Bi4MnFe3O12 [P1] was studied in r2SCAN+U, where its incompressibility equals 106 GPa.